Simulation summary

Calculations on Ca₂F₆Mg (space group P3̄1m) (uniaxially strained by +1.5% along [0001]) with HSE06 yield a calculated direct band gap of 9.087 eV. Calculations on AgSiZn₅ (space group P4/mmm) with HSE06 yield an average volume per atom of 16.2 A^3/atom. Calculations on Mo₃Se₄Te₂ (space group P3̄m1) with LDA yield an average volume per atom of 21.0 A^3/atom. Calculations on CsF₆TlZr (space group P312) with vdW-DF3-opt2 yield a hole conductivity effective mass (directional harmonic mean) of 5.084 mₑ. Calculations on OPYZn (space group R3̄m) with PBEsol yield a calculated direct band gap of 1.264 eV. Calculations on BiGa₄Sb₃ (space group I4mm) with HSE06+D3(BJ) yield a wavenumber of the lowest-lying optical phonon at the Brillouin zone centre (negative if imaginary) of 57.56 cm-1. With rVV10, we obtain for Hf2ZrS5Se (space group Cm) an average volume per atom of 23.4 A^3/atom. With r2SCAN, we obtain for B₄Ba₂CoIr₂Rh (space group C222) (remark: without LO-TO splitting) a highest optical phonon frequency at Γ of 730 cm-1.